Computed values

Compound	Symmetry	Case	Functional	Result
Bi<sub>6</sub>CoO<sub>8</sub>(SO<sub>4</sub>)<sub>2</sub>	No. 5	-	r2SCAN+U	rms displacement of S along the a axis at 298 K 0.095 Å; RMS atomic displacement (S, b axis, 298 K) 0.118 Å; root-mean-square displacement of sulfur along the c axis at 298 K 0.100 Å; rms displacement of O along the a axis at 298 K 0.132 Å; RMS atomic displacement (O, b axis, 298 K) 0.139 Å; root-mean-square displacement of oxygen along the c axis at 298 K 0.134 Å
Ti<sub>2</sub>RhIr	No. 65	-	r²SCAN	electric field gradient (EFG) V<sub>zz</sub> at iridium nuclei 5.76 ×10²¹ V/m²; EFG asymmetry parameter η at the Ir site 0.35; Ir quadrupolar coupling constant C<sub>Q</sub> (absolute value) 114 MHz; highest-frequency Ir NQR line 57.9 MHz
AuAlS2	C2/c	197Au Mössbauer spectrum	r2SCAN+rVV10	quadrupolar splitting for Au -4.87 mm/s; electric field gradient (EFG) V<sub>zz</sub> at gold nuclei -45.9 ×10²¹ V/m²; EFG asymmetry parameter η at the Au site 0.11
Pt<sub>2</sub>IrTe<sub>6</sub>	No. 12	193Ir Mössbauer spectroscopy	r2SCAN+rVV10	quadrupolar splitting for Ir 1.82 mm/s; electric field gradient (EFG) V<sub>zz</sub> at iridium nuclei 11.8 ×10²¹ V/m²; EFG asymmetry parameter η at the Ir site 0.07